According to DFT-r2SCAN, VMo [Cmmm, #65] has an atomic volume of 14 Å³ per atom.